Computed values

- In-Ga-O in the amorphous phase (In:Ga at. ratio 1:2), Ga atom (bonded to 4 O; 2.44 Å from the defect) at interstitial H (charge +1; as a hydroxyl; nearest metals Ga at 2.4 Å, In at 2.5 Å, Ga at 2.6 Å, In at 2.7 Å and Ga at 2.8 Å): r2SCAN (remark: not checked against measurements; a learned potential made the glass; without the cell's charged background, about 0.2 eV higher per unit of positive charge; with the core hole its sign may differ) Ga 1s BE shift (initial state only) vs. mean Ga BE of the defect-free film -0.26 eV, change in the atom's initial-state Ga 1s binding energy on introducing the defect 0.03 eV
- HZO in Pc, C-H pair (C_{O}–Hᵢ), polar orthorhombic phase, Hf and Zr in alternate (001) planes, charge -3, at a 4-fold site of O, C1 symmetry, local vibrational mode: the 2nd highest of 4: RPBE at r²SCAN's lattice (remark: the structure may be metastable in r2SCAN) mode frequency (harmonic) 1252 cm^-1
- aqueous reaction Si(OH)-NH + H2O (Si–N cleavage, assisted by H₃PO₄) at a corner of the Si3N4 model cage Si₄(NH)₆ with H termination of the other corners, 3 further explicit waters, etchant at 1 mol/L, associative path: PBE0-D3(BJ)/SMD//B3LYP-D4 (remark: this method missed its lab check) relative free energy ΔG of the adduct INT3 at 25 °C with the separated reactants as reference -13.9 kJ/mol, Gibbs energy ΔG of the 2-fold H-transfer transition state TS4 referenced to the separate reactants at 25 °C -17.7 kJ/mol, ΔG(separated reactants → adduct Int4) at 25 °C -26.3 kJ/mol, ΔG of the fifth intermediate (adduct) vs. separated reactants at 25 °C -21.1 kJ/mol, G(product complex) − G(separated reactants) at 25 °C -114.9 kJ/mol
- β-Si₃N₄(0001) slab carrying 6.0 OH and 6.0 NH surface groups per nm², reaction O-H* + HfCpCl3 → O-Hf(C5H5)Cl2* + HCl (HfCpCl3 = trichloro(cyclopentadienyl)hafnium), 1.50 nm² cell, gas at 10 Pa: transition-state theory on rev-vdW-DF2//r²SCAN+rVV10 (remark: this method missed its lab check on sticking probabilities; the slab has a lower form) log10 of the backward rate constant (s⁻¹) at 250 °C 12.2, log10 γ (γ = reaction probability per collision) at 250 °C -6.2
- GaN(0001), with OH on three in four of the top Ga atoms and H2O on the rest, band of the scissor of OH2 bonded to Ga (the lower in wavenumber of 2 such; 2 modes per cell), 1.0 nm² cell: rev-vdW-DF2 (remark: the slab has an unscreened polarization field) intensity-weighted mean harmonic frequency 1493 cm^-1
- dissociative electron attachment to gas-phase MoBr₂(CO)₄ yielding MoBr(CO)₄⁻ + Br: PBE0-D3(BJ)//ωB97X-D3(BJ) (remark: not checked against measurements) 0 K thermochemical threshold energy -1.00 eV
- a-SiO₂ with a surface OH coverage of 4.1 per nm², pivalic acid adsorbed, 1.45 nm² cell: transition-state theory on optB88-vdW//r²SCAN+rVV10 (remark: not checked against measurements; one patch of a glass that a learned potential made; the slab has a lower form) Arrhenius activation energy Ea,des for desorption of the intact molecule, T = 250 °C 1.37 eV, log10 of the molecular desorption rate constant in s⁻¹ at 150 °C 2.3, log10 of the molecular desorption rate constant in s⁻¹ at 250 °C 5.4, log10 of the molecular desorption rate constant in s⁻¹ at 350 °C 7.6, log10 of the molecular desorption rate constant in s⁻¹ at 450 °C 9.1
- clean α-Al₂O₃(0001) surface, surface Al atom (bonded to 3 O, and to O of the adsorbate; 0.3 Å above the adsorbate-free surface's top heavy atom) beside intact adsorbed EtCOOH, coverage 0.73 per nm²: r²SCAN+rVV10 (remark: at best metastable, as a reacted form is lower) shortest Al–O bond 1.71 Å, maximum Al–O bond length 1.72 Å, surface–adsorbate Al–O bond length 1.87 Å
- the gas-phase reaction AlF3(SMe2) → AlF3 + Me2S: a collision-limit estimate on CCSD(T)//PBE0-D3(BJ) (remark: not checked against measurements) log10 k∞ (s⁻¹), upper bound, 200 °C 4.3, log10 k∞ (s⁻¹), upper bound, 300 °C 6.6, log10 k∞ (s⁻¹), upper bound, 400 °C 8.2
- zircon-type hafnium silicate, Ru-on-Hf substitution (RuHf): HSE06 (remark: less sure for a partly filled d or f shell; the host's gap may be too narrow) double acceptor level (2−/1−) above Ev 4.56 eV, double acceptor level (2−/1−) below Ec 2.66 eV, transition level (4−/2−) above Ev 6.28 eV, transition level (4−/2−) below Ec 0.93 eV
- Zn and Hf co-doped wurtzite AlN (16.7% and 16.7% of cation sites, respectively), (0001) film at -2% biaxial strain, one quasi-random Al32Zn8Hf8N48 cell, single domain: r²SCAN+rVV10 (remark: not checked against measurements) C11 341 GPa, C12 161 GPa, C13 128 GPa, C33 313 GPa, C44 84 GPa
- amorphous HfO2 between Ti3AlC(001) electrodes, O atom (bonded to 3 Hf at 2.13 to 2.25 Å and 1 Ti at 2.31 Å; 2.4 Å into the amorphous HfO2 from the electrode's outer plane) in a stack: r²SCAN ΔSCF (remark: atoms' shifts narrowly missed their lab check; one small model of the interface; the stack's own moments are left out; the shift's zero is unsure by a few tenths of an eV) O 1s CLS vs. mean BE in a-HfO₂ at 3–5.5 Å from the metal -0.09 eV
- bare (110) face of tungsten, reaction HfCp(OMe)3 → C8H13HfO3* + H* (by C-H scission; HfCp(OMe)3 = (cyclopentadienyl)trimethoxohafnium) at a full inhibitor layer of butanethiol (bound by BuSH → C4H9* + S* + ½ H2; 2.7 per nm²), 1.48 nm² cell, gas at 10 Pa: transition-state theory on optB88-vdW//r²SCAN+rVV10 (remark: not checked against measurements; assumes that the H is carried off; with estimated vibrations) log10 of the net rate per site in s⁻¹ at 150 °C, for this reaction in the absence of competing ones -6.3, log10 of the net rate per site in s⁻¹ at 250 °C, for this reaction in the absence of competing ones -6.5, log10 of the net rate per site in s⁻¹ at 350 °C, for this reaction in the absence of competing ones -6.6
- amorphous In-Ga-Zn-O (In:Ga:Zn = 1:2:1), O atom (bonded to 2 In and 2 Zn; 2.94 Å from the defect) at an O vacancy (charge 0; the missing O was bonded to 2 Ga and 1 Zn; nearest metals Ga at 1.5 Å, Ga at 1.6 Å, Zn at 2.1 Å, Zn at 3.4 Å and Ga at 3.5 Å): r2SCAN (remark: such values missed their lab check; a learned potential made the glass) C_Q (e²qQ/h) of ¹⁷O 2.09 MHz, EFG asymmetry parameter η 0.30
- amorphous phase of InGaZnO₄ (3 K/ps quench), Ga atom (bonded to 4 O; 3.44 Å from the defect) at interstitial H (charge -1; as a hydroxyl; nearest metals In at 2.3 Å, Ga at 2.5 Å, In at 2.5 Å, Ga at 2.8 Å and Zn at 3.0 Å): HSE06 on r²SCAN geometries (remark: such values missed their lab check; a learned potential made the glass; metals trap two of the electrons, and in HSE06 such forms are almost never as stable as charge +1) C_Q (e²qQ/h) of ⁷¹Ga 21.3 MHz
- Al(CH₃)₃F* dissociation into Al(CH₃)₂F* and CH₃* on Rh(111): optB88-vdW//rev-vdW-DF2 (remark: this method puts whole depositions too far uphill; a bond is so stretched that an adsorbate may be little more than its pieces; a pose with a barely broken bond is lower) surface reaction energy ΔE, each adsorbate in its own cell -1.21 eV